Calculated properties

Formula; Symmetry; Case; Theory; Remark; ²⁹Si Fermi contact term [MHz]; Axial component b of the ²⁹Si hyperfine tensor (A∥ = a + 2b) [MHz]
diamond cubic Si; Fd-3m; Al on Si's site next to S on Si's site, charge 0, spin 1/2, about Cs symmetry, nucleus: Si with 4 Si at 2.35 to 2.36 Å, 5.78 Å from the atom with the most spin; DFT-HSE06; the isotropic part lacks core polarization; -28.0; -1.39
4H-SiC; P6_3mc; C_i defect, 4H polytype, charge +1, spin 1/2, about C1 symmetry, nucleus: Si with 4 C at 1.83 to 1.88 Å, 2.58 Å from the atom with the most spin, mean of 2 alike; DD-PBE0 on HSE06 geometries; the isotropic part lacks core polarization; -67.4; -6.79
β-Si3N4; P6_3/m; N_i defect, charge 0, spin 1/2, about Cs symmetry, nucleus: Si with 5 N at 1.74 to 1.83 Å, 1.83 Å from the atom with the most spin; DD-PBE0 on HSE06 geometries; the isotropic part lacks core polarization; 10.6; 0.83
alpha-quartz SiO2; -; C_Si defect, charge +1, spin 1/2, about C1 symmetry, nucleus: Si with 4 O at 1.61 to 1.62 Å, 3.49 Å from the atom with the most spin; DD-PBE0 on HSE06 geometries; the isotropic part lacks core polarization; 1.56; -0.42